First-principles data

[HSE06] zinc-blende carborundum, (N_C + Vac_Si) complex, 3C polytype, charge -1, spin 1, about C3v symmetry, nucleus: Si with 4 C at 1.83 to 1.91 Å, 1.83 Å from the atom with the most spin, mean of 6 alike (remark: the isotropic part lacks core polarization): isotropic ²⁹Si hyperfine coupling a = 11.2 MHz, axial ²⁹Si hyperfine coupling b (A∥ = a + 2b) = -0.45 MHz
[PBEsol on HSE06 geometries] a-Al2O3 on a-SiO2, O vacancy with added 2 H (charge +4; 2.0 Å into the amorphous Al2O3 from the interface; nearest its centre are O at 1.2 Å, H at 1.7 Å and Al at 1.8 Å) in a stack (remark: atoms' shifts narrowly missed their lab check; one small model of the interface; includes a wider rearrangement of the stack; an unsure alignment; atoms move off their sites; the passivant doesn't stay bonded at the defect): initial-state O 1s binding-energy shift caused by the defect (one atom 3.5 Å from the defect's centre, the lower in value of 2 sorts there) = 2.07 eV, initial-state O 1s binding-energy shift caused by the defect (one atom 3.5 Å from the defect's centre, the higher in value of 2 sorts there) = 2.17 eV, initial-state O 1s binding-energy shift caused by the defect (one atom 3.6 Å from the defect's centre) = 2.07 eV, initial-state Al 2p binding-energy shift caused by the defect (one atom 3.8 Å from the defect's centre) = 2.38 eV, initial-state O 1s binding-energy shift caused by the defect (one atom 3.9 Å from the defect's centre) = 2.07 eV, initial-state Al 2p binding-energy shift caused by the defect (one atom 4.1 Å from the defect's centre) = 2.18 eV
[r2SCAN+rVV10] amorphous SiO2 containing one OH for every six silicon atoms (simulated as Si36O75H6), reaction Si-O + HBr → Si-Br + H-O of one molecule with one Si-O bond, one bond selected for low ETS, r = 1.63 Å, CN(attacked Si) = 4 O, CN(leaving O) = 2 Si, θ(Si–O–Si) = 136° (remark: this method missed its lab check on reaction energies; the glass is a bond-switching model): reaction energy (from the free gas and the empty glass, negative if favourable) = 0.16 eV
[HSE06] Mg substituting for Ga near the Si3N4/GaN interfaces on both polar faces, d = 0.9 Å into GaN, interface 1: Ga-polar GaN(0001)/Si3N4 (remark: one site in one model; shallow levels aren't counted): stable charge with the Fermi level at the VBM of GaN = 0.00 e, stable charge with the Fermi level at the CBM of GaN = -1 e
[r2SCAN+rVV10] one N atom on free-standing monolayer 1H-MoS2 with O in place of one S of the upper face (remark: r2SCAN+rVV10 missed the one such barrier measured; the atom probably desorbs more easily than it passes): barrier to pass through the sheet from where it lands (from above) = 1.58 eV, barrier to pass through the sheet from where it lands (from below) = 1.56 eV, barrier to pass through the sheet from its deepest site = 1.71 eV
[LAK on r2SCAN geometries] amorphous In-Ga-Zn-O (In:Ga:Zn = 1:4:1), Ga atom (bonded to 4 O; 3.47 Å from the defect) at an O vacancy holding one H (charge +1; as H on metal; the missing O was bonded to 3 Ga; nearest metals Ga at 1.8 Å, Ga at 2.0 Å, Ga at 2.5 Å, Ga at 3.4 Å and In at 3.6 Å) (remark: such values missed their lab check; a learned potential made the glass): quadrupole coupling C_Q of ⁷¹Ga = -22.4 MHz
[r2SCAN+rVV10//rev-vdW-DF2] Co/Si-terminated CoSi2(110) with adsorbed CH2C(C)NH2 (remark: the same calculation in rev-vdW-DF2 missed its lab check): formation energy (against CH4(g), NH3(g) and H2(g)) = 3.64 eV
[r2SCAN+rVV10] α-Al2O3(0001) (hydroxylated, bridging OH: 15.3 nm⁻²), band of the antisymmetric Al-C stretch of CH3 bonded to Al (one mode per cell) at the reacting site after the step O-SiMe3* + AlMe3 → O-AlMe2* + SiMe4 (earlier: SiMe3(NMe2) binds at O-H and loses NMe2 as HNMe2), cell area 1.4 nm² (remark: the product may have lower forms): mean length of the stretching bonds = 1.996 Å, Cartesian force constant between the bond's two atoms (along the bond) = 10.2 eV/Å²
[rev-vdW-DF2] RhCl(CO)2 on Al/Rh-terminated RhAl(110) with 5.9 preadsorbed Cl atoms/nm², surface cell area 1.01 nm² (remark: an adsorbed state may be short-lived): shortest bond from adsorbate Rh to surface Al = 2.42 Å, shortest bond from adsorbate Rh to surface Rh = 2.78 Å, shortest bond from adsorbate C to surface Rh = 2.09 Å, shortest bond from adsorbate Cl to surface Rh = 2.57 Å, shortest bond from adsorbate Cl to surface Al = 2.64 Å, longest Rh-C bond length within the adsorbate = 1.97 Å
[r2SCAN] Ag at the coincidence interface of Ru(0001) with N-terminated WC-type TaN(0001), one solute atom per 1.01 nm², matched at 16:13 surface cells, rotated by 13.9°, TaN strained by 2.2% and 2.2% (remark: not checked against measurements; an idealized interface, with no sites tried inside the TaN): segregation energy from a substitutional site in bulk Ru (negative if bound) (most stable site) = -1.01 eV
[harmonic transition-state theory on r2SCAN+rVV10//rev-vdW-DF2] reaction Ru(chd)(CO)3* → Ru(CO)3* + chd* on Al-terminated RuAl(100) precovered with 4.3 C2H5 per nm², 1.61 nm² cell, chd: 1,3-cyclohexadiene (remark: the same calculation in rev-vdW-DF2 missed its lab check on clean surfaces' barriers; any barrier to entering the layer is left out; may be too fast, as any rise to the separated fragments isn't counted): log10 of the reaction probability per collision from the gas (300 °C, if the layer doesn't block it) = -6.6
[r2SCAN+rVV10] 2×1 Si(001) surface (clean except at the reaction site), loss peak (mostly the Si-H stretch of SiH bonded to three Si) in the infrared difference spectrum (after less before, reacting groups only, field normal to the surface, 20 cm-1 line width) of the step Br* + H* → HBr(g) (at the two atoms of one dimer (Si-Br and Si-H)), cell area 2.4 nm² (remark: not checked against measurements; the product may have lower forms): infrared intensity lost (per cell, as that of one line of the same height) = 11 km/mol
[r2SCAN+rVV10] hydroxylated α-cristobalite SiO2(101) (single silanols, 4.9 OH/nm²), band of the symmetric C-H stretch of CH2 bonded to C and Zn (one mode per cell) at the reacting site after the step O-SiMe3* + ZnEt2 → O-ZnEt* + SiMe3Et (earlier: SiMe3(NMe2) binds at O-H and loses NMe2 as HNMe2), cell area 1.6 nm² (remark: such values missed their lab check in r2SCAN+rVV10; the product may have lower forms): harmonic wavenumber = 2984 cm-1, anharmonic wavenumber (Morse estimate) = 2851 cm-1, harmonic wavenumber with D in place of H = 2173 cm-1
[r2SCAN] O-vacancy defect near the HfO2(100) (orthorhombic)/SiO2 (amorphous) interface, 1.9 Å into the amorphous SiO2 from interface 1, total charge +1, reaction: Si-H-Si → Si-Si + H on a nearby anion (remark: one path at one site in one model; only H's modes are counted; not checked against measurements): zero-point correction to the forward barrier (with hydrogen) = -0.077 eV, zero-point correction to the forward barrier (with deuterium) = -0.055 eV, zero-point correction to the reverse barrier (with hydrogen) = -0.147 eV, zero-point correction to the reverse barrier (with deuterium) = -0.104 eV, zero-point correction to the reaction energy (with hydrogen) = 0.069 eV, zero-point correction to the reaction energy (with deuterium) = 0.049 eV
[r2SCAN] arsenic impurity at the CSL Σ7 (21-30)[0001] symmetric tilt boundary in close-packed hexagonal ruthenium, solute concentration at the boundary of 1 atom/0.61 nm² (remark: not checked against measurements; the host has moments that may be an artifact): free-surface segregation energy from a substitutional site in bulk Ru (negative if bound) (solute at its most stable site on either fracture surface) = -3.42 eV
[r2SCAN+rVV10//rev-vdW-DF2] step in which adsorbed CH3NC(CH3)O and adsorbed O react to give adsorbed CH3C(O)NCH2 and adsorbed OH on Ni(111) (remark: not checked against measurements): reaction energy (each species adsorbed separately) = -0.03 eV